| formula | space group | case | functional | figure of merit zT at 900 K and optimal hole doping, with κl scaled from its 300 K value |
|---|---|---|---|---|
| Mg₂TaN₃ | #36 | - | derived from AMSET without the carriers' screening of phonons (r²SCAN's bands fitted to HSE06's, with spin-orbit coupling), and from the phonons' Boltzmann equation (r²SCAN+rVV10) | 0.055 |
| Sr₃SbBO₃ | #194 | - | derived from AMSET without the carriers' screening of phonons (r²SCAN's bands fitted to HSE06's, with spin-orbit coupling), and from the phonons' Boltzmann equation (r²SCAN+rVV10) | 0.256 |
| GeSiS₄ | #82 | - | derived from AMSET without the carriers' screening of phonons (r²SCAN's bands fitted to HSE06's, with spin-orbit coupling), and from the phonons' Boltzmann equation (r²SCAN+rVV10) | 0.24 |
| kesterite Ag₂ZnGeS₄ | - | - | derived from AMSET without the carriers' screening of phonons (r²SCAN's bands fitted to HSE06's, with spin-orbit coupling), and from the phonons' Boltzmann equation (r²SCAN) | 1.906 |
| MgCdZn2Te4 | I-42m | - | derived from AMSET without the carriers' screening of phonons (r²SCAN's bands fitted to HSE06's, with spin-orbit coupling), and from the phonons' Boltzmann equation (r²SCAN) | 0.544 |
| Ca2W3O8 | Cm | - | derived from AMSET without the carriers' screening of phonons (r²SCAN's bands fitted to HSE06's, with spin-orbit coupling), and from the phonons' Boltzmann equation (r²SCAN+U) | 0.0382 |
| Ag₂BeSiTe₄ | #82 | - | derived from AMSET without the carriers' screening of phonons (r²SCAN's bands fitted to HSE06's, with spin-orbit coupling), and from the phonons' Boltzmann equation (r²SCAN) | 1.751 |
| Mg₃ZnSe₄ | #215 | - | derived from AMSET without the carriers' screening of phonons (r²SCAN's bands fitted to HSE06's, with spin-orbit coupling), and from the phonons' Boltzmann equation (r²SCAN+rVV10) | 0.181 |
| La₃Au₃Sb₄ | #220 | - | derived from AMSET without the carriers' screening of phonons (r²SCAN's bands fitted to HSE06's, with spin-orbit coupling), and from the phonons' Boltzmann equation (r²SCAN+rVV10) | 2.96 |
| BeAl₂SiN₄ | #7 | temperature: 900, bands: hse06, carriers: holes, doping: 19 | derived from AMSET without the carriers' screening of phonons (r²SCAN's bands fitted to HSE06's, with spin-orbit coupling), and from the phonons' Boltzmann equation (r²SCAN+rVV10) | 0.0221 |
| Sr₃GaN₃ | #176 | temperature: 300 | derived from AMSET without the carriers' screening of phonons (r²SCAN's bands fitted to HSE06's, with spin-orbit coupling), and from the phonons' Boltzmann equation (r²SCAN) | 0.297 |
| Zn₂TeSe | #122 | - | derived from AMSET without the carriers' screening of phonons (r²SCAN's bands fitted to HSE06's, with spin-orbit coupling), and from the phonons' Boltzmann equation (r²SCAN) | 0.349 |
| Ca₂P₂Se₆ | #14 | - | derived from AMSET without the carriers' screening of phonons (r²SCAN's bands fitted to HSE06's, with spin-orbit coupling), and from the phonons' Boltzmann equation (r²SCAN+rVV10) | 0.477 |
| SrZrSe₃ (strontium zirconium selenide) | #62 | - | derived from AMSET without the carriers' screening of phonons (r²SCAN's bands fitted to HSE06's, with spin-orbit coupling), and from the phonons' Boltzmann equation (r²SCAN+rVV10) | 0.364 |
| wurtzite-stannite Cu₂MgSiSe₄ | - | - | derived from AMSET without the carriers' screening of phonons (r²SCAN's bands fitted to HSE06's, with spin-orbit coupling), and from the phonons' Boltzmann equation (r²SCAN) | 0.63 |
| Ba₅In₄Te₄S₇ | #44 | - | derived from AMSET without the carriers' screening of phonons (r²SCAN's bands fitted to HSE06's, with spin-orbit coupling), and from the phonons' Boltzmann equation (r²SCAN) | 0.228 |
| Ca3Ti2O7 | Cmc21 | - | derived from AMSET without the carriers' screening of phonons (r²SCAN's bands fitted to HSE06's, with spin-orbit coupling), and from the phonons' Boltzmann equation (r²SCAN) | 0.0934 |
| NaBeSb | #194 | - | derived from AMSET without the carriers' screening of phonons (r²SCAN's bands fitted to HSE06's, with spin-orbit coupling), and from the phonons' Boltzmann equation (r²SCAN+rVV10) | 0.521 |
| MgCdTeS | #156 | - | derived from AMSET without the carriers' screening of phonons (r²SCAN's bands fitted to HSE06's, with spin-orbit coupling), and from the phonons' Boltzmann equation (r²SCAN+rVV10) | 0.275 |
| Ca₃(BO₃)P | #194 | - | derived from AMSET without the carriers' screening of phonons (r²SCAN's bands fitted to HSE06's, with spin-orbit coupling), and from the phonons' Boltzmann equation (r²SCAN+rVV10) | 0.38 |
| half-Heusler TiPtGe | - | - | derived from AMSET without the carriers' screening of phonons (r²SCAN's bands fitted to HSE06's, with spin-orbit coupling), and from the phonons' Boltzmann equation (r²SCAN) | 0.4642 |
| GeSeS | I212121 | temperature: 300 | derived from AMSET without the carriers' screening of phonons (r²SCAN's bands fitted to HSE06's, with spin-orbit coupling), and from the phonons' Boltzmann equation (r²SCAN+rVV10) | 0.335 |
| Ba₃In₂Te₂S₄ | #44 | temperature: 300 | derived from AMSET without the carriers' screening of phonons (r²SCAN's bands fitted to HSE06's, with spin-orbit coupling), and from the phonons' Boltzmann equation (r²SCAN) | 0.367 |
| chalcopyrite cadmium tin phosphide | #122 | - | derived from AMSET without the carriers' screening of phonons (r²SCAN's bands fitted to HSE06's, with spin-orbit coupling), and from the phonons' Boltzmann equation (r²SCAN+rVV10) | 0.69 |